DFT results

When the second transition state in the aqueous cleavage of the Si-O bond of SiH-O at a corner of the cage Si4O6, whose other corners bear H (a cluster model of hydrogen silsesquioxane) by HF with H3O⁺ (3 further explicit waters, etchant at 1 mol/L, its parts already together, associative path; at this point: Si-O breaks and 2 H transfers) is calculated with ωB97M-V/SMD//B3LYP-D4, the Si-O Wiberg bond order (bond to the leaving group) is 0.35, the intrinsic atomic orbital charge on the central Si is 1.64 e and the intrinsic atomic orbital charge on the leaving O is -0.96 e.